Computed values

Within HSE06, the Ge_La-Y_La complex in A-La2O3 (remark: Ge_La–Y_La(-1) has rearranged away from the named sites; the host may rearrange around Ge_La–Y_La(-1)) is found to have an association energy for (Ge_La–Y_La)^- from Ge_La^- + Y_La^0 (positive = bound) of 0.12 eV. Within HSE06, the Al_Zr-C_O complex in monoclinic ZrO2 (space group P21/c) (remark: the host may rearrange around C_O(+4)) is found to have an association energy for (Al_Zr–C_O)^3+ from Al_Zr^- + C_O^4+ (positive = bound) of 3.20 eV. The Lu_Hf-Mg_Hf complex in monoclinic HfO2 was studied in r2SCAN, where its association energy for (Lu_Hf–Mg_Hf)^3- from Lu_Hf^- + Mg_Hf^2- (positive = bound) equals -0.31 eV. Within HSE06, the S_O-K_i complex in low quartz (SiO2) (remark: the host may rearrange around S_O–K_i(0)) is found to have an association energy for neutral pair from neutral constituents (positive = bound) of 0.39 eV. Within r2SCAN, Ga on Hf's site next to interstitial H in HfZrO4 (space group Pc) (an ordered alloy) is found to have an association energy for (Ga_Hf–H_i)^+ from Ga_Hf^0 + H_i^+ (positive = bound) of 0.27 eV, an association energy for (Ga_Hf–H_i)^0 from Ga_Hf^- + H_i^+ (positive = bound) of 0.56 eV and an association energy for (Ga_Hf–H_i)^2- from Ga_Hf^- + H_i^- (positive = bound) of 0.01 eV. The C_Al-Ga_Al complex in alpha-Al2O3 was studied in r2SCAN, where its association energy for (C_Al–Ga_Al)^3+ from C_Al^3+ + Ga_Al^0 (positive = bound) equals 0.17 eV, its association energy for (C_Al–Ga_Al)^2+ from C_Al^2+ + Ga_Al^0 (positive = bound) equals 0.21 eV and its association energy for (C_Al–Ga_Al)^+ from C_Al^+ + Ga_Al^0 (positive = bound) equals 0.17 eV. The Mg_In-v_In complex in cubic In2O3 was studied in PBE0 (remark: Mg_In–v_In(-4) may not be converged), where its association energy for (Mg_In–v_In)^4- from Mg_In^- + v_In^3- (positive = bound) equals -1.04 eV. Within HSE06, Ca on Ga's site next to Cd on Ga's site in wurtzite GaN (space group P63mc) is found to have an association energy for (Ca_Ga–Cd_Ga)^+ from Ca_Ga^+ + Cd_Ga^0 (positive = bound) of 0.26 eV, an association energy for (Ca_Ga–Cd_Ga)^0 from Ca_Ga^0 + Cd_Ga^0 (positive = bound) of 0.26 eV, an association energy for (Ca_Ga–Cd_Ga)^- from Ca_Ga^0 + Cd_Ga^- (positive = bound) of 0.33 eV and an association energy for (Ca_Ga–Cd_Ga)^2- from Ca_Ga^- + Cd_Ga^- (positive = bound) of -0.50 eV. Within r2SCAN, the C_N-Ca_Al complex in wurtzite AlN (remark: C_N–Ca_Al(+4) may not be converged) is found to have an association energy for (C_N–Ca_Al)^4+ from C_N^3+ + Ca_Al^+ (positive = bound) of 3.07 eV. C on O's site next to N on O's site in β-Ga2O3 (space group C2/m) was studied in PBE0, where its association energy for (C_O–N_O)^3+ from C_O^3+ + N_O^0 (positive = bound) equals 2.87 eV and its association energy for (C_O–N_O)^- from C_O^0 + N_O^- (positive = bound) equals 1.85 eV. The As_Si-As_Si complex in diamond cubic Si was studied in HSE06, where its association energy for p-type limit, E_F = E_v (positive = bound) equals -0.72 eV, its association energy for E_F = E_v + E_g/2 (positive = bound) equals -0.71 eV, its association energy for n-type limit, E_F = E_c (positive = bound) equals 0.16 eV and its association energy for neutral pair from neutral constituents (positive = bound) equals 0.16 eV. The Al_Si-H_i complex in zinc-blende SiC was studied in r2SCAN, where its association energy for (Al_Si–H_i)^0 from Al_Si^- + H_i^+ (positive = bound) equals 1.18 eV.